Calculated properties

formula & space group & system & lab value & theory & remark & result \\
\hline
Zr$_3$MoN$_4$ & P-6m2, No. 187 & (11-20) surface plane, 7.8 Å thick film & - & DFT (PBE) & - & density of states N(E) averaged over approximately E$_F$ ± 0.2 eV 0.620 states/eV per atom \\
Zr$_4$AgCu & C2/m, No. 12 & (100) surface plane, 5.7 Å thick film & - & DFT (PBEsol) & - & surface energy σ 2.3 J m-2 \\
Zr$_3$Ti$_2$N$_5$ & C2/m, No. 12 & - & - & SevenNet-0 (machine-learned potential) & - & frequency of the lowest Γ-point optical mode (negative values denote imaginary frequencies) 149.0 cm^-1 \\
In & Im-3m, No. 229 & (110) surface plane, 13.4 Å thick film & In (I4/mmm): work function 4.2 eV (clean surface in vacuum) & DFT (PBE) & - & E$_{vac}$ − E$_F$ 3.8 eV \\
rhombohedral Al2GaInO6 & R3 & neutral Li_i defect, 40 atoms per supercell, pure elements as reference & - & BLYP & doubtful: it includes the strain energy of another functional's geometry & formation energy 1.2 eV \\
Hf2ZrTiO8 & Pm & neutral O vacancy (next to 1 Hf, 3 O and 2 Ti), 24-atom cell, from the pure elements & - & MACE-MPA-0+D3(BJ) (machine-learned potential) & - & formation energy 4.3 eV \\
Sn$_5$Si$_3$ & P-43m, No. 215 & - & - & PET-OMAD-S (machine-learned potential) & - & incompressibility 51 GPa \\
SnPbSi$_4$Ge$_6$ & C2, No. 5 & - & - & PET-OMat-S (machine-learned potential) & - & E$_{form}$ 0.1 eV/atom \\
LaAlO$_3$ & I4/mcm, No. 140 & (100) surface plane, 8.1 Å thick film & - & PBEsol+D3 & - & ionization potential 6.1 eV \\
wurtzite LiBr & P63mc & (10-10) surface, 14.3 Å film & - & DFT (PBE) & - & conduction band minimum below the vacuum level 2.1 eV \\
Mo$_2$SeTe$_3$ & P3m1, No. 156 & $\mathrm{V_{Te}}^{0}$ defect (site 3 of 3), 24 atoms/cell & - & hybrid DFT (HSE06) & - & calculated largest E$_g$ near the Fermi energy 0.320 eV; calculated gap between the highest occupied and lowest unoccupied levels 0.320 eV; total spin magnetic moment of the cell 0.000 μ_B; maximum site-projected spin moment 0.039 μ_B \\
In$_4$GaSb$_4$As & Imm2, No. 44 & - & - & DFT (LDA) & - & E$_{form}$ -0.1 eV/atom \\
CdHgZnTe$_3$ & P3m1, No. 156 & (11-20) surface plane, 6.7 Å thick film & - & PBE+D3(BJ) & - & calculated E$_g$ 1.5 eV \\
Rb$_4$HCl$_3$ & P4/mmm, No. 123 & (110) surface plane, 16.1 Å thick film & - & PBE+D3(BJ) & - & conduction band minimum below the vacuum level 0.8 eV \\
NaLiTa$_2$O$_6$ & R3, No. 146 & $\mathrm{V_{Li}}^{0}$ defect, 40 atoms/cell & - & DFT (PBEsol) & - & average outward breathing displacement of the defect's nearest neighbours 0.113 angstrom; displacement d$_{max}$ of the most displaced host atom 0.146 angstrom \\
AgCuAs2S2 & Pmn21 & - & - & DFT (PBEsol) & - & density of states N(E) averaged over approximately E$_F$ ± 0.4 eV 0.099 states/eV per atom \\